Simulation summary

wurtzite GaN (P63mc), Al on Ga's site next to Li on Ga's site, charge 0, spin 1, about C1 symmetry, nucleus: Ga with 4 N at 1.93 to 1.95 Å, 1.95 Å from the atom with the most spin, the lower in isotropic coupling's size of 2 such by PBEsol on HSE06 geometries -> C<sub>Q</sub>(⁶⁹Ga) 10.1 MHz, net unpaired spin inside the atomic Voronoi polyhedron -0.001 electrons